First-principles data

[r2SCAN] LiRuO3 (R3c): lowest optical phonon frequency at Γ = 194 cm⁻¹
[r2SCAN+U] MnV2O6 (P42/mnm, #136): lowest optical phonon frequency at Γ = 93 cm⁻¹
[r2SCAN+rVV10] Sr2PaP3 (Immm, #71): lowest optical phonon frequency at Γ = 65 cm⁻¹, highest Γ-point phonon frequency including LO–TO splitting = 319 cm⁻¹, mean polar phonon frequency = 80 cm⁻¹
[r2SCAN+U] TiVO3 (R3c): lowest optical phonon frequency at Γ = 214 cm⁻¹
[r2SCAN] Zr6S (F222): lowest optical phonon frequency at Γ = 36 cm⁻¹, maximum zone-center phonon frequency without the nonanalytic correction = 375 cm⁻¹
[r2SCAN+U] NaBiFeTaO6 (R3, #146): lowest optical phonon frequency at Γ = 98 cm⁻¹
[PBEsol] ScPt4Sn5 (P-6m2): lowest optical phonon frequency at Γ = 37 cm⁻¹, maximum zone-center phonon frequency without the nonanalytic correction = 178 cm⁻¹, frequency of Sc vibrating in phase with its periodic images = 164 cm⁻¹
[r2SCAN+U] Ca3Fe7Si6O24 (C2, #5): lowest optical phonon frequency at Γ = 53 cm⁻¹
[r2SCAN+U] CrTi2V2O8 (P1, #1): lowest optical phonon frequency at Γ = 91 cm⁻¹
[r2SCAN+U] monoclinic FeNbO4 (P2/c, #13): lowest optical phonon frequency at Γ = 136 cm⁻¹
[r2SCAN] Fe5RuBe4Si6 (I4/mmm, #139): lowest optical phonon frequency at Γ = 162 cm⁻¹, maximum zone-center phonon frequency without the nonanalytic correction = 598 cm⁻¹
[r2SCAN] ordered BaHf0.375Zr0.625O3 (R-3m, #166): lowest optical phonon frequency at Γ = 32 cm⁻¹, highest Γ-point phonon frequency including LO–TO splitting = 807 cm⁻¹, mean polar phonon frequency = 135 cm⁻¹
[r2SCAN] NiTaVO6 (C2/m, #12): lowest optical phonon frequency at Γ = 68 cm⁻¹
[r2SCAN] CaMgMn2O4 (Pc, #7): lowest optical phonon frequency at Γ = 88 cm⁻¹
[r2SCAN+U] CuNb2O6 (P21/c): lowest optical phonon frequency at Γ = 89 cm⁻¹
[r2SCAN] Zn6Mn5Ge3N14 (P3, #143): lowest optical phonon frequency at Γ = 100 cm⁻¹, maximum zone-center phonon frequency without the nonanalytic correction = 758 cm⁻¹
[r2SCAN] SiO2 (Cc): lowest optical phonon frequency at Γ = 47 cm⁻¹, highest Γ-point phonon frequency including LO–TO splitting = 1246 cm⁻¹, mean polar phonon frequency = 564 cm⁻¹
[r2SCAN+rVV10] NaSnBr3 (R3c, #161): lowest optical phonon frequency at Γ = 33 cm⁻¹, highest Γ-point phonon frequency including LO–TO splitting = 196 cm⁻¹, mean polar phonon frequency = 58 cm⁻¹
[r2SCAN+U] Na8Cu4Ti3SnO16 (P-1): lowest optical phonon frequency at Γ = 99 cm⁻¹
[r2SCAN+U] rhombohedral BiFeO3 (R3c): lowest optical phonon frequency at Γ = 80 cm⁻¹
[r2SCAN+rVV10] La2Ge3Te5Se5 (Pmn21, #31): lowest optical phonon frequency at Γ = 8 cm⁻¹, maximum zone-center phonon frequency without the nonanalytic correction = 241 cm⁻¹
[r2SCAN+D4] stibioclaudetite (SbAsO3) (P21/c): lowest optical phonon frequency at Γ = 36 cm⁻¹, highest Γ-point phonon frequency including LO–TO splitting = 814 cm⁻¹, lowest principal static relative permittivity = 7.12
[r2SCAN+D4] Bi4As4O11S (Pc): lowest optical phonon frequency at Γ = 21 cm⁻¹, highest Γ-point phonon frequency including LO–TO splitting = 756 cm⁻¹, out-of-plane static dielectric constant = 23.85
[r2SCAN] Fe2Ga (P6222, #180): lowest optical phonon frequency at Γ = 42 cm⁻¹, maximum zone-center phonon frequency without the nonanalytic correction = 262 cm⁻¹